Calculated properties

Hf₂LiNi₃Al₂ (space group P3m1, no. 156) by r2SCAN → average DOS within approximately ±0.2 eV of the Fermi level 0.550 states/eV per atom
Al₂SnN (space group P6₃/mmc, no. 194) by PET-MAD-S 1.6 (machine-learned potential) (remark: doubtful: it relaxed to a cell whose proportions differ from the given one's by over 8%) → Voigt–Reuss–Hill shear modulus 33.60 GPa, modulus of elasticity (Hill average) 90.82 GPa, elastic tensor component C11 184.3 GPa, elastic tensor component C12 84.24 GPa, elastic tensor component C13 77.75 GPa, elastic tensor component C33 108.2 GPa
S (space group Cmcm, no. 63), at 4.5 GPa by r2SCAN+D3(BJ) → hole eff. mass (directional harmonic avg.) 0.401 m_e
MnFe3N4 (space group Pc) by LDA (remark: doubtful: it includes the strain energy of another functional's geometry) → relative energy E_rel (reference: I-42m ordering) -2.252 meV atom⁻¹
Mg₅Hg₂Se₇ (space group R3m, no. 160), on the lattice of Cd5Hg2Se7 by PBEsol → conduction-band effective mass 0.08 m_e
ordered SnTe₀.₂₅S₁.₇₅ (space group P3m1, no. 156), +1.5% biaxial strain in the (0001) plane by HISS → calculated electronic band gap 1.8 eV
Mg₄CuGa (space group I422, no. 97), at 8 GPa by r2SCAN → (V − V0)/V0 -10.54 %
BiNSe2F6 (space group Cmmm) by HSE06+D3 (remark: doubtful: two programs disagree under rev-vdW-DF2) → conduction-band effective mass 0.74 m_e
RuCo2GeSi2 (space group Amm2), +2% uniaxial strain along [001], other dimensions held by PBEsol+DMFT → max. long-lived d moment (PM state) 0.335 μB, largest unscreened (instantaneous) d-shell local moment 1.404 μB, quasi-particle mass in units of the bare band mass 1.468
CrCo2NiN (space group P4/mmm) by SevenNet-l3i5 (machine-learned potential) → Voigt–Reuss–Hill shear modulus 51.70 GPa, modulus of elasticity (Hill average) 142.4 GPa, elastic tensor component C11 293.2 GPa, elastic tensor component C12 167.4 GPa, elastic tensor component C13 135.4 GPa, elastic tensor component C33 285.0 GPa
KSrSb (space group P6₃/mmc, no. 194) by MACE-MPA-0 (machine-learned potential) → heat of formation -0.8 eV atom⁻¹
C₅H₇N₃O₃ (space group P2₁/c, no. 14), at 4 GPa by HSE06+D3(BJ) → calculated min. direct gap 3.058 eV
MgHf₂N (space group C2/m, no. 12) by HSE12 → average DOS within approximately ±0.2 eV of the Fermi level 0.325 states/eV per atom, mean magnitude of the group velocity on the Fermi surface 6.012 10⁵ m/s
MoSnPt₃Se₁₀ (space group P3m1, no. 156) by LDA (remark: doubtful: it includes the strain energy of another functional's geometry) → heat of formation -0.3 eV atom⁻¹
C4H9PO4S (space group Pc) by r2SCAN+D3(BJ) → volume 11 Å³/atom
LaOs₂Cd₂C (space group P4/mmm, no. 123) by r2SCAN → ρ 11.62 g/cm^3, average nearest-neighbor distance ⟨dNN⟩ 2.454 Å, unit-cell parameter a 4.170 Å, lattice constant c 6.217 Å, mean distance d_avg of the 5 nearest atoms from the Cd site 2.723 Å
CdCr2VO6 (space group R3), R3 order with 75% unlike pairs by r2SCAN → volume 10 Å³/atom
C2H4O2SSe (space group Pc) by r2SCAN+D3(BJ) → conduction-band effective mass 1.01 m_e
ordered Hf₀.₂₅Zr₀.₇₅P (space group P3m1, no. 156) by r2SCAN → average DOS within approximately ±0.4 eV of the Fermi level 0.297 states/eV per atom
MoNbS₄ (space group Pmmn, no. 59) by r2SCAN+D3(BJ) → heat of formation -1.2 eV atom⁻¹
Na₂TiWN₄ (space group I-4, no. 82) by MS-PBEl (remark: doubtful) → conduction-band effective mass 1.10 m_e
Co2NiAl (space group Fm-3m), +1.6% uniaxial strain along [111] by SCAN → net spin moment 0.7 μ_B/atom
Ba₂Mg₆GaSi₂ (space group Cm, no. 8) by r2SCAN → heat of formation -0.3 eV atom⁻¹
V₂MoNi (space group P4/mmm, no. 123), at 1.5 GPa by HSE12s → calculated electronic band gap 0.0 eV